Computed values

## reaction Ru(CH2CHCH2)2(cod)* → Ru(CH2CHCH2)(CH2CCH2)(cod)* + H* on Ru(0001) precovered with 7.5 O per nm², 1.59 nm² cell, cod: 1,5-cyclooctadiene
rev-vdW-DF2 results
remark: this method missed its lab check on clean surfaces' barriers; any barrier to entering the layer is left out
Ea,app (from the gas-phase reactant): -0.53 eV

## loss of one H atom from adsorbed CH₃OH to the Mo(321) surface, leaving CH₂OH* and H*, at a C₆H₆ precoverage of 1.2 per nm², cell cross-section 1.67 nm^2
r2SCAN+rVV10//rev-vdW-DF2 results
remark: the same calculation in rev-vdW-DF2 missed its lab check on clean surfaces' barriers; any barrier to entering the layer is left out
Ea,app (from the gas-phase reactant): -0.44 eV